rearranged hydroxylated (OH-terminated) hexagonal La2O3(0001) surface at an adsorbed HCl coverage of 5.0 nm⁻², cell area 1.20 nm² by HSE06//r²SCAN+rVV10 (remark: a rebuilt layer, which a real surface needn't reach) => E_vac(modified) − E_vac(unmodified), each relative to the potential deep in the slab 0.87 eV
GaN(0001) with 75% of the surface Ga atoms terminated by NH2 and 25% by NH3, after adsorption of 1.0 HCl/nm², cell area 1.05 nm² by rev-vdW-DF2//r²SCAN+rVV10 (remark: a rebuilt layer, which a real surface needn't reach; the polar slab has an unscreened field) => E_vac(modified) − E_vac(unmodified), each relative to the potential deep in the slab 0.63 eV
initially bare α-MoO3(010), after replacing 1.5 O per nm² by S, cell area 1.29 nm² by rev-vdW-DF2//r²SCAN+rVV10 (remark: the slab may be too thin) => E_vac(modified) − E_vac(unmodified), each relative to the potential deep in the slab -0.37 eV
Si0.5Ge0.5(100)-(2×1) precovered with 1 ML H (one per dimer atom), after adsorptive uptake of 6.5 O/nm², cell area 1.23 nm² by HSE06//r²SCAN+rVV10 (remark: a rebuilt layer, which a real surface needn't reach; one random arrangement of the alloy; r2SCAN+rVV10 missed its lab check on level shifts) => E_vac(modified) − E_vac(unmodified), each relative to the potential deep in the slab 0.19 eV
diamond(111), with one H on each top C atom, after adsorbing 1.1 O per nm², cell area 0.88 nm² by rev-vdW-DF2//r²SCAN+rVV10 (remark: r2SCAN+rVV10 missed its lab check on level shifts) => E_vac(modified) − E_vac(unmodified), each relative to the potential deep in the slab 0.12 eV
initially bare α-Al2O3(1-102), after replacing 6.6 O per nm² by S, 1.22 nm² cell by HSE06//r²SCAN+rVV10 (remark: a rebuilt layer, which a real surface needn't reach) => E_vac(modified) − E_vac(unmodified), each relative to the potential deep in the slab 1.60 eV
restructured fluorinated (10-10)-oriented wurtzite ZnO surface with F, after exchanging 1.5 × 10¹⁴ O atoms/cm² for 2 F apiece, cell area 1.34 nm² by RPBE//r²SCAN+rVV10 (remark: a rebuilt layer, which a real surface needn't reach) => E_vac(modified) − E_vac(unmodified), each relative to the potential deep in the slab 0.18 eV
fluorinated bixbyite Y2O3(111), with 3.1 bridging F per nm², after adsorbing 4.1 HF per nm², 1.94 nm² cell by RPBE//r²SCAN+rVV10 (remark: a rebuilt layer, which a real surface needn't reach) => E_vac(modified) − E_vac(unmodified), each relative to the potential deep in the slab -0.88 eV
initially bare anatase TiO2(001) surface at an adsorbed HCl coverage of 0.8 nm⁻², cell area 1.28 nm² by rev-vdW-DF2//r²SCAN+rVV10 (remark: a rebuilt layer, which a real surface needn't reach; the starting surface has a lower form) => E_vac(modified) − E_vac(unmodified), each relative to the potential deep in the slab 0.49 eV
reconstructed β-Si3N4(0001) (clean) after replacing 2 N by 3 O at 4.0 places/nm², cell area 1.50 nm² by r²SCAN+rVV10 (remark: a rebuilt layer, which a real surface needn't reach) => E_vac(modified) − E_vac(unmodified), each relative to the potential deep in the slab 0.53 eV
bare ZrO2(001) (monoclinic, rearranged, 0.9 HCl adsorbed per nm²), cell area 1.07 nm² by RPBE//r²SCAN+rVV10 => E_vac(modified) − E_vac(unmodified), each relative to the potential deep in the slab -0.23 eV
a rearranged form of hydroxylated tetragonal SrTiO3(001), SrO-ended, with OH that bridge two Sr and lattice OH, after adsorbing 0.8 HCl per nm², 1.21 nm² cell by RPBE//r²SCAN+rVV10 (remark: a rebuilt layer, which a real surface needn't reach) => E_vac(modified) − E_vac(unmodified), each relative to the potential deep in the slab 0.52 eV
Ge(100)-(2×1), with one H on each dimer atom, after replacing 0.8 H per nm² by F, 1.28 nm² cell by r²SCAN+rVV10 (remark: this method missed its lab check on level shifts) => E_vac(modified) − E_vac(unmodified), each relative to the potential deep in the slab 0.30 eV